Calculations on an Au-on-Si substitution in quartz (O2Si) [P3221, no. 154] (charge -2, spin 1/2, about C1 symmetry, nucleus: Au with 4 O at 1.97 to 2.38 Å, part of the defect and with the most spin) with HSE06 (remark: transition-metal guests' couplings missed their lab check; the orbital term is left out, and may be large) yield a smallest-magnitude principal value of the ¹⁹⁷Au hyperfine tensor of 427 MHz, an intermediate-magnitude principal value of the ¹⁹⁷Au hyperfine tensor of 463 MHz, a ¹⁹⁷Au principal hyperfine coupling constant of largest magnitude of 501 MHz and a core-polarization part of the isotropic ¹⁹⁷Au hyperfine coupling of -73.6 MHz. Calculations on a defect pair of a substitutional Au dopant and an interstitial H atom in c-Si (charge 0, spin 1, about Cs symmetry, nucleus: Au with 1 H at 1.71 Å and 4 Si at 2.36 to 2.55 Å, part of the defect and with the most spin) with HSE06 (remark: transition-metal guests' couplings missed their lab check; the ground state is unsure; the orbital term is left out, and may be large) yield a smallest-magnitude principal value of the ¹⁹⁷Au hyperfine tensor of -22.3 MHz, an intermediate-magnitude principal value of the ¹⁹⁷Au hyperfine tensor of -23.9 MHz, a ¹⁹⁷Au principal hyperfine coupling constant of largest magnitude of -50.2 MHz and a core-polarization part of the isotropic ¹⁹⁷Au hyperfine coupling of -3.56 MHz.